Simulation summary

| crystal | space group | case | theory | result |
|---|---|---|---|---|
| MnAsS₄ | C2/m | two-dimensional structure, 1 ML | HSEsol | calculated bandgap 0.00 eV |
| Ag₁₀ScMg | Imm2 | - | SevenNet-l3i5 (machine-learned potential) | volume per atom 18.4 Å³/atom |